Task: estimate the spin-polarised G0W0@r2SCAN (with PBE+U's spin-orbit coupling added) result for CrSeI (#59) (start: r²SCAN).
Answer: QP gap Eg (G0W0/r2SCAN, with spin-orbit interaction) 1.07 eV, CBM spin splitting (G0W0+SOC, r²SCAN starting point) 1.24 eV and energy of the lowest unoccupied d level above the conduction band minimum (G0W0 on r2SCAN, with SOC) 0.00 eV